crystal	symmetry	case	theory	remark	result
Ni(tmeda)Cl$_{2}$ + OH → Ni(CH$_{3}$N(CH$_{2}$)CH$_{2}$CH$_{2}$N(CH$_{3}$)CH$_{3}$)Cl$_{2}$ + H$_{2}$O (gas-phase abstraction)	-	tmeda: tetramethylethylenediamine	transition-state theory with Eckart tunneling on r2SCAN-D4//ωB97X-D3(BJ) (ωB97X-V for some structures)	not checked against measurements; spin-contaminated	log10 of the rate constant in cm³ molecule⁻¹ s⁻¹ (100 °C, high-pressure limit) -9.3; log10 of the rate constant in cm³ molecule⁻¹ s⁻¹ (200 °C, high-pressure limit) -9.4; log10 of the rate constant in cm³ molecule⁻¹ s⁻¹ (300 °C, high-pressure limit) -9.9; log10 of the rate constant in cm³ molecule⁻¹ s⁻¹ (400 °C, high-pressure limit) -10.4
gallium monophosphide	-	interstitial platinum (Pt$_\text{i}$)	hybrid DFT (HSE06)	-	distance from the Pt atom to its nearest neighbour, P (charge +2) 2.32 Å; distance from the Pt atom to its nearest neighbour, P (charge +1) 2.30 Å; distance from the Pt atom to its nearest neighbour, P (charge 0) 2.34 Å
HfO2	Pca21	W on Hf's site, charge +1, spin 1/2, about C1 symmetry, nucleus: W with 7 O at 1.93 to 2.20 Å, part of the defect and with the most spin	r2SCAN on HSE06 geometries	the electron may be partly the host's own	net spin on the atom (in its Voronoi cell) 0.741 electrons
ZnF$_{2}$ (bulk)	P42/mnm	etch reaction ZnF2(s) + 2 Htfac(g) → Zn(tfac)2(g) + 2 HF(g) (tfac = trifluoroacetylacetonate)	RPBE//r2SCAN+rVV10	only r2SCAN+rVV10 has a lab check's verdict	overall reaction energy per atom removed 0.71 eV
antiparallel bilayer of MoGe2N4 midway between AbBcBbA BaAcAaB and AbBcBbA CbBaBbC stacking	-	stacking listed bottom to top, anions in uppercase	optB86b-vdW	not checked against measurements	energy relative to AbBcBbA BaAcAaB stacking 35.10 meV per unit cell; interlayer spacing between the facing atomic planes 2.972 Å
cubic diamond (carbon)	-	tin-vacancy complex (V$_\text{C}$–Sn$_\text{C}$), charge 0, spin 1, about D3d symmetry, nucleus: C with 3 C at 1.51 Å and 1 Sn at 2.09 Å, with the most spin, mean of 6 alike	hybrid DFT (HSE06)	-	isotropic ¹³C hyperfine coupling a 40.2 MHz; axial ¹³C hyperfine coupling b (A∥ = a + 2b) 14.7 MHz; net spin on the atom (in its Voronoi cell) 0.247 electrons; net s spin on the atom (in its PAW sphere) 0.016 electrons; net p spin on the atom (in its PAW sphere) 0.160 electrons
amorphous Ga-Zn oxide (Ga:Zn = 2:1)	-	O atom (bonded to 1 Ga and 2 Zn at 1.80 to 1.94 Å), defect-free, quenched sample 6	DFT (r2SCAN)	such values missed their lab check; a learned potential made the glass	quadrupole coupling C_Q of ¹⁷O 5.83 MHz; field-gradient asymmetry η 0.53
EtSH adsorbed on bare Ru(10-10)	-	coverage 1.09 per nm², intact	r2SCAN+rVV10	at best metastable, as a reacted form is lower in r2SCAN+rVV10	shortest bond from adsorbate S to surface Ru 2.30 Å; largest change in S-H bond length on adsorption 0.018 Å; largest change in S-C bond length on adsorption 0.010 Å
SiMe3(NMe2) adsorbed on GaN(10-10), with one OH on each top Ga and one H on each top N	-	molecularly adsorbed at 1.01 per nm²	HSE06-D3//r2SCAN+rVV10	not checked against measurements	adsorption energy (negative if bound) -0.82 eV
GaN(1$\bar{1}$00) with an overlayer of SiO$_{2}$	-	N atom (bonded to 4 Ga at 1.95 to 1.97 Å; 3.2 Å from the defect's centre; 3.5 Å into the GaN from the interface) at an N vacancy (charge 0; spin moment 1 μB; 4.4 Å into the GaN from the interface) in a stack	r2SCAN ΔSCF on HSE06 geometries	atoms' shifts narrowly missed their lab check; one small model of the interface; the mean of any spin-split line	core-level N 1s binding-energy shift (relative to the mean line inside the GaN without the defect) -0.10 eV
clean wz-ZnO(10$\bar{1}$0) surface	-	C atom (in CH3; bonded to 3 H, and to Zn of the surface) of the adsorbed product of the step AlMe3 → AlMe2* + Me*, adsorbate coverage of 0.75 per nm²	HSE06 ΔSCF on r2SCAN+rVV10 geometries	not checked against measurements; the product may have lower forms	core-level C 1s binding-energy shift (relative to C bonded to 3 H and Al in gaseous AlMe3) -1.66 eV
α-cristobalite SiO2(101) with 4.9 single silanols per nm²	-	band of the Si-O stretch of OH bonded to Si (mixed with the bend of OH bonded to Si; motion of the slab's own bonds; 8 modes per cell) at the reacting site before the step O-H* + SiMe3Cl → O-SiMe2Cl* + CH4, 1.6 nm² cell	rev-vdW-DF2	-	mean length of the stretching bonds 1.644 Å
aluminium arsenide	-	vanadium-on-aluminum substitution, ground-state configuration in each charge state	hybrid DFT (HSE06)	not checked against measurements	transition level above valence band (0/-1) 1.65 eV; pressure coefficient of the transition level's height above the valence band (0/-1) 22 meV/GPa; pressure coefficient of the transition level's depth below the conduction band (0/-1) -44 meV/GPa
Si monovacancy in the vicinity of the Si$_{0.5}$Ge$_{0.5}$(001)/SiO$_{2}$ interface with Si$_{0.5}$Ge$_{0.5}$ biaxially strained to the Si lattice parameter	-	0.9 Å into the Si0.5Ge0.5 from interface 1, at a site bonded to 1 Ge + 2 O + 1 Si	DFT (r2SCAN)	one site in one model; the defect moves or rebonds away from this site; not converged with the cell's size; the same calculation in HSE06 missed its lab check	effective correlation energy U (charge -1) 1.25 eV
the reaction AlH3(N(CH3)3)* → AlH3* + N(CH3)3* on Mo(110) precovered with 2.9 (CH3)3CN per nm²	-	1.75 nm² cell	r2SCAN+rVV10//rev-vdW-DF2	the same calculation in rev-vdW-DF2 missed its lab check on clean surfaces' barriers; the clean surface was searched harder than the layer; only an estimate, as no saddle converged; the clean surface's cell may differ in width	energy of the transition state less that on the clean surface, both relative to the gas 0.78 eV
chlorine incorporated in place of oxygen in an amorphous oxide of In, Ga and Zn in the atomic ratio 1:3:2	-	-	DD-PBE0	a learned potential made the glass; not checked against measurements; a lower hop is often missed; one hop doesn't show how mobile it is	standard deviation over sites of the lowest single-hop barrier (charge +1, Cl moves to another place) 0.72 eV